With HSE06, we obtain for Cd4SSe2Te [P4/mmm] (at 4.5 GPa) an electronic DOS in a window of about ±0.2 eV centered on the Fermi energy of 0.059 states/eV per atom.
With r2SCAN, we obtain for Pt3Ni5 [P4/mmm] an electronic DOS in a window of about ±0.2 eV centered on the Fermi energy of 1.234 states/eV per atom, a spin polarization near the Fermi level of -71.87 % and a highest spin moment of any atom of 0.849 Bohr magnetons.
With LDA, we obtain for Pt [No. 166] an electronic DOS in a window of about ±0.2 eV centered on the Fermi energy of 1.845 states/eV per atom and a Fermi velocity averaged over the Fermi surface of 3.490 10⁵ m/s.
With HSE06, we obtain for Co2Ni2GeSi [P4mm] an electronic DOS in a window of about ±0.2 eV centered on the Fermi energy of 0.325 states/eV per atom, a spin polarization near the Fermi level of 23.65 % and a highest spin moment of any atom of 1.836 Bohr magnetons.
With LDA, we obtain for NiCo$_{4}$Ru [No. 156] an electronic DOS in a window of about ±0.2 eV centered on the Fermi energy of 1.087 states/eV per atom, a spin polarization near the Fermi level of -27.33 % and a highest spin moment of any atom of 1.580 Bohr magnetons.
With rSCAN, we obtain for Cs2TaI6 [P-3m1] an electronic DOS in a window of about ±0.2 eV centered on the Fermi energy of 1.024 states/eV per atom.
With PBEsol, we obtain for GaAlNiY [No. 36] an electronic DOS in a window of about ±0.2 eV centered on the Fermi energy of 0.434 states/eV per atom, an arithmetic mean of the Voigt and Reuss shear moduli of 56.65 GPa, a polycrystalline Young's modulus (Hill) of 142.9 GPa, a Poisson's ratio from the Hill-averaged bulk and shear moduli of 0.261, a polycrystalline longitudinal sound velocity of 5.421 km/s and a shear sound speed (polycrystalline) of 3.083 km/s.
With PBEsol, we obtain for SrCaAu2Al2 [P-3m1] an electronic DOS in a window of about ±0.2 eV centered on the Fermi energy of 0.590 states/eV per atom.
Calculations on Fe3Ni [P2/m] with r2SCAN yield an electronic DOS in a window of about ±0.2 eV centered on the Fermi energy of 0.590 states/eV per atom, a Fermi velocity averaged over the Fermi surface of 4.112 10⁵ m/s, a spin polarization near the Fermi level of -57.94 % and a highest spin moment of any atom of 2.753 Bohr magnetons.
Calculations on PtF$_{2}$ [No. 136] (on the lattice of NiF2) with LDA (remark: doubtful: a missing or small moment may come from starting with too little spin, or none) yield an electronic DOS in a window of about ±0.2 eV centered on the Fermi energy of 0.553 states/eV per atom.
Calculations on MgCoRuZr [No. 216] (on the lattice of ZrRuCoAl) with HSE06 (remark: doubtful: the cells may be in different spin or electronic states, so their differences needn't come from the stated change) yield an electronic DOS in a window of about ±0.2 eV centered on the Fermi energy of 0.741 states/eV per atom.
With r2SCAN, we obtain for RhTa$_{4}$ [No. 87] (+1.5% biaxial strain in the (001) plane) an electronic DOS in a window of about ±0.2 eV centered on the Fermi energy of 0.707 states/eV per atom, an energy relative to the unstrained structure of 7.174 meV atom⁻¹ and an average in-plane stress (tensile positive) of 4.370 GPa.
Calculations on Al$_{3}$Cu$_{2}$CoTiScLi [No. 6] with LDA yield an electronic DOS in a window of about ±0.2 eV centered on the Fermi energy of 0.683 states/eV per atom.
Calculations on Tl$_{2}$PdF$_{5}$ [No. 123] with PBEsol yield an electronic DOS in a window of about ±0.2 eV centered on the Fermi energy of 0.067 states/eV per atom.
With LDA, we obtain for WNbGe$_{2}$Si$_{2}$ [No. 12] (+0.8% biaxial strain in the (001) plane) an electronic DOS in a window of about ±0.2 eV centered on the Fermi energy of 0.260 states/eV per atom, an energy relative to the unstrained structure of 2.248 meV atom⁻¹ and an average in-plane stress (tensile positive) of 3.210 GPa.
Calculations on Nb3Ru3Ge2Si [P31m] with mBEEF yield an electronic DOS in a window of about ±0.2 eV centered on the Fermi energy of 0.579 states/eV per atom.
With PBEsol, we obtain for InAlRh$_{4}$La$_{4}$ [No. 12] an electronic DOS in a window of about ±0.2 eV centered on the Fermi energy of 0.779 states/eV per atom.
Calculations on Cu$_{5}$Ge [No. 12] with vdW-DF2 yield an electronic DOS in a window of about ±0.2 eV centered on the Fermi energy of 0.330 states/eV per atom.
With r2SCAN, we obtain for VAu [P4/mmm] (+1.5% uniaxial strain along [001]) (remark: doubtful) an electronic DOS in a window of about ±0.2 eV centered on the Fermi energy of 1.175 states/eV per atom and a σ (uniaxial, tension positive) of 1.254 GPa.
With HSE06, we obtain for MoMn$_{2}$N [No. 166] (remark: not the ground state) an electronic DOS in a window of about ±0.2 eV centered on the Fermi energy of 0.469 states/eV per atom, a spin polarization near the Fermi level of -15.58 % and a highest spin moment of any atom of 2.831 Bohr magnetons.
With HSE06, we obtain for Bi$_{2}$Ti$_{3}$ScP$_{2}$ [No. 156] an electronic DOS in a window of about ±0.2 eV centered on the Fermi energy of 0.487 states/eV per atom.
With optPBE-vdW, we obtain for La4PSe3 [I4/mmm] (+2.25% biaxial strain in the (001) plane) an electronic DOS in a window of about ±0.2 eV centered on the Fermi energy of 0.581 states/eV per atom.
Calculations on TlV$_{5}$ [No. 65] with r2SCAN yield an electronic DOS in a window of about ±0.2 eV centered on the Fermi energy of 0.702 states/eV per atom, an arithmetic mean of the Voigt and Reuss shear moduli of 78.86 GPa, a polycrystalline Young's modulus (Hill) of 204.8 GPa, a Poisson's ratio from the Hill-averaged bulk and shear moduli of 0.299, a polycrystalline longitudinal sound velocity of 5.628 km/s and a shear sound speed (polycrystalline) of 3.016 km/s.
Calculations on Ti2SnS4Te2 [Cm] with rVV10 yield an electronic DOS in a window of about ±0.2 eV centered on the Fermi energy of 0.301 states/eV per atom.
With r2SCAN, we obtain for Mo$_{2}$Ti$_{4}$W$_{2}$Ta [No. 12] an electronic DOS in a window of about ±0.2 eV centered on the Fermi energy of 1.112 states/eV per atom.
Calculations on WCrF$_{6}$ [No. 148] with v2-sregTM (remark: doubtful: a missing or small moment may come from starting with too little spin, or none) yield an electronic DOS in a window of about ±0.2 eV centered on the Fermi energy of 0.940 states/eV per atom, a spin polarization near the Fermi level of -27.76 % and a highest spin moment of any atom of 3.430 Bohr magnetons.
Calculations on Au$_{3}$Co$_{2}$Ti$_{3}$ [No. 189] with r2SCAN-L yield an electronic DOS in a window of about ±0.2 eV centered on the Fermi energy of 0.736 states/eV per atom.
Calculations on Zr$_{3}$SiP [No. 63] with SOGGA11 yield an electronic DOS in a window of about ±0.2 eV centered on the Fermi energy of 0.709 states/eV per atom.
Calculations on FePd2Ni [P2/m] (at 12 GPa) with PBEsol yield an electronic DOS in a window of about ±0.2 eV centered on the Fermi energy of 0.940 states/eV per atom, a Fermi velocity averaged over the Fermi surface of 3.091 10⁵ m/s, a spin polarization near the Fermi level of -68.74 % and a highest spin moment of any atom of 2.924 Bohr magnetons.
With r2SCAN, we obtain for NiFe$_{7}$ [No. 47] (-2.25% biaxial strain in the (001) plane, other dimensions held) an electronic DOS in a window of about ±0.2 eV centered on the Fermi energy of 0.508 states/eV per atom, a spin polarization near the Fermi level of -48.07 %, a highest spin moment of any atom of 2.967 Bohr magnetons, an energy relative to the unstrained structure of 16.40 meV atom⁻¹ and an average in-plane stress (tensile positive) of -10.95 GPa.
With PBEsol, we obtain for PtCo$_{4}$Mo [No. 216] (+3% biaxial strain in the (001) plane, other dimensions held) (remark: doubtful) an electronic DOS in a window of about ±0.2 eV centered on the Fermi energy of 1.732 states/eV per atom, a spin polarization near the Fermi level of -54.87 %, a highest spin moment of any atom of 1.198 Bohr magnetons, a MCA energy (positive for easy-axis anisotropy) of -0.047 meV atom⁻¹, a magnetocrystalline anisotropy energy per unit volume (positive values favor an easy axis) of -0.615 MJ/m³ and a m$_{L}$ (most magnetic element) of 0.056 Bohr magnetons.
Calculations on TiHfN [No. 129] (on the lattice of HfCrN) with HSE06 yield an electronic DOS in a window of about ±0.2 eV centered on the Fermi energy of 0.456 states/eV per atom, an elastic stiffness c11 of 493.0 GPa, an elastic stiffness c12 of 349.3 GPa, an elastic stiffness c13 of 248.5 GPa and an elastic stiffness c44 of 171.2 GPa.